{"compound": "rhombohedral ZrV₃C₄", "space_group": "R3̄m", "system": "neutral vacancy on the vanadium sublattice (v(V)) (site 1 of 2), 32 atoms per supercell, pure elements as reference", "method": "OFR2", "remark": "doubtful: it includes the strain energy of another functional's geometry", "E_form [eV]": 5.72}
{"compound": "monoclinic BaCuBSe₃", "space_group": "C2/m", "method": "r2SCAN", "average electron effective mass [m_e]": 0.44}
{"compound": "tetragonal Ti₅ZnGa₂(100)", "space_group": "I4/mmm", "system": "t_film = 6.0 Å", "method": "HISS", "D(E) averaged from about 0.2 eV below to about 0.2 eV above E_F [states/eV per atom]": 0.471}
{"compound": "monoclinic MnAsSe", "space_group": "P2₁/c", "method": "PBEsol", "remark": "without LO-TO splitting", "highest phonon wavenumber at q = 0 (without LO–TO splitting) [cm-1]": 333}
{"compound": "monoclinic In₈N₃Sb₅", "space_group": "Cm", "method": "r2SCAN", "a [Å]": 7.272, "length of lattice vector b [Å]": 4.198, "c lattice constant [Å]": 28.47}
{"compound": "TiRh4Al5", "space_group": "P4/mmm", "system": "(110) surface, 4.2 Å film", "method": "HISS", "calculated VBM–CBM gap [eV]": 0.00}
{"compound": "V7Fe6", "space_group": "R-3m", "system": "(10-11) surface, 4.0 Å film", "method": "r2SCAN", "remark": "doubtful", "net magnetization [μB per atom]": 1.43}
{"compound": "Ni2GaS3", "space_group": "Cc", "method": "r2SCAN", "formation energy from the elements [eV atom⁻¹]": -0.56}
{"compound": "tetragonal TbAgTe₂(001)", "space_group": "P4̄2₁m", "system": "t_film = 9.4 Å", "method": "HSE06", "remark": "not the ground state", "E_vac − E_VBM [eV]": 5.69}
{"compound": "MgBeC", "space_group": "F-43m", "method": "WC", "calculated VBM–CBM gap [eV]": 0.88}
{"compound": "HfZrN2O", "space_group": "I4mm", "system": "neutral O vacancy, 25-atom cell", "method": "DD-r2SCANH", "calculated HOMO-LUMO gap [eV]": 1.967}
{"compound": "rhombohedral Ni₂Se₃(101̄1)", "space_group": "R3̄c", "system": "t_film = 10.0 Å", "method": "r2SCAN", "average distance from each atom to its closest neighbor [Å]": 2.306, "slab thickness between the outermost nuclei [Å]": 8.981, "minimum interatomic distance [Å]": 2.238}
{"compound": "orthorhombic FePd₇", "space_group": "Fmmm", "method": "r2SCAN", "a [Å]": 5.512, "length of lattice vector b [Å]": 5.514, "c lattice constant [Å]": 15.44}
{"compound": "Zr3Ti2S10", "space_group": "P-1", "system": "N substituting for S (site 3 of 5), 1 in 20", "method": "r2SCAN+D3(BJ)", "a [Å]": 3.562, "length of lattice vector b [Å]": 6.730, "c lattice constant [Å]": 13.58, "average distance from the impurity site to the 3 nearest atoms [Å]": 2.051, "ΔV_atom/V_atom [%]": -2.586}
{"compound": "KSeO4", "space_group": "P-1", "method": "MACE-MPA-0 (machine-learned potential)", "atomic volume [Å³/atom]": 18.4}
{"compound": "tetragonal indium bismuthide (InBi)", "space_group": "P4/nmm", "system": "substitutional rhenium impurity at the indium site (Re(In)), 25% Re substitution", "method": "r2SCAN", "D(E) averaged from about 0.4 eV below to about 0.4 eV above E_F [states/eV per atom]": 0.631}
{"compound": "YSc7N8", "space_group": "Fm-3m", "system": "neutral Sc vacancy (site 2 of 2), 32-atom cell, from the pure elements", "method": "PBEsol", "E_form [eV]": 10.08}
{"compound": "monoclinic Ca₂ZnNAs(010)", "space_group": "P2₁/m", "system": "t_film = 3.8 Å", "method": "WC", "calculated VBM–CBM gap [eV]": 0.97}
{"compound": "rhombohedral Co₃Cu₄", "space_group": "R3̄m", "method": "MACE-MPA-0 (machine-learned potential)", "bulk modulus [GPa]": 162}
{"compound": "Ga5AlPSb5", "space_group": "P1", "method": "HISS", "calculated largest eigenvalue gap in the neighborhood of the Fermi level [eV]": 0.521, "calculated HOMO-LUMO gap [eV]": 0.521}
{"compound": "LaCoAs2", "space_group": "P4/nmm", "method": "r2SCAN+rVV10", "D(E) averaged from about 0.4 eV below to about 0.4 eV above E_F [states/eV per atom]": 0.580, "spin polarization P close to the Fermi level [%]": 5.99, "largest on-site spin moment [Bohr magnetons]": 0.816}
{"compound": "K4AgCl5", "space_group": "I4", "system": "(100) surface, 9.5 Å film", "method": "HSE06", "average distance from each atom to its closest neighbor [Å]": 2.855, "slab thickness between the outermost nuclei [Å]": 8.986, "minimum interatomic distance [Å]": 2.608}
{"compound": "orthorhombic perovskite SrNbO₃(100)", "system": "t_film = 8.5 Å", "method": "HISS", "calculated VBM–CBM gap [eV]": 0.00}
{"compound": "tetragonal Hf₂Zr₃C₂N₃(001)", "space_group": "I4/mmm", "system": "t_film = 11.4 Å", "method": "r2SCAN", "E_vac − E_F [eV]": 1.96}
{"compound": "monoclinic Cu₂Al₂S₃Se", "space_group": "C2", "system": "substitutional cobalt impurity at the copper site (Co(Cu)), 1 out of 8", "method": "r2SCAN", "substitution energy [eV]": 0.61}
{"compound": "orthorhombic Mo₁₂Ir₂PtAl", "space_group": "Pmm2", "system": "neutral vacancy on the molybdenum sublattice (V(Mo)) (next to 2 Ir, 10 Mo and 2 Pt), calculated in a cell of 32 atoms", "method": "r2SCAN", "D(E) averaged from about 0.4 eV below to about 0.4 eV above E_F [states/eV per atom]": 0.821}
{"compound": "triclinic KSO₄", "space_group": "P1̄", "method": "HSE06", "calculated largest eigenvalue gap in the neighborhood of the Fermi level [eV]": 6.303, "calculated HOMO-LUMO gap [eV]": 6.303}
{"compound": "B2 PdAl", "space_group": "Pm-3m", "system": "Hf substituting for Pd, 12.5% Hf", "method": "LDA", "D(E) averaged from about 0.4 eV below to about 0.4 eV above E_F [states/eV per atom]": 0.323}
{"compound": "tetragonal Pb₈Te(001)", "space_group": "I4/mmm", "system": "t_film = 10.0 Å", "method": "r2SCAN", "D(E) averaged from about 0.2 eV below to about 0.2 eV above E_F [states/eV per atom]": 0.460}
{"compound": "Cs2BiF6", "space_group": "Fm-3m", "system": "(111) surface, 10.7 Å film", "method": "HSE06", "E_vac − E_F [eV]": 5.79}
{"compound": "CoNi2Cu", "space_group": "R-3m", "system": "(11-20) surface, 7.4 Å film", "method": "BEEF-vdW", "D(E) averaged from about 0.2 eV below to about 0.2 eV above E_F [states/eV per atom]": 1.137, "spin polarization P close to the Fermi level [%]": -69.59, "largest on-site spin moment [Bohr magnetons]": 1.911}
{"compound": "orthorhombic Zr₂InN(001)", "space_group": "Cmcm", "system": "t_film = 6.9 Å", "method": "HSE06", "E_vac − E_F [eV]": 3.44}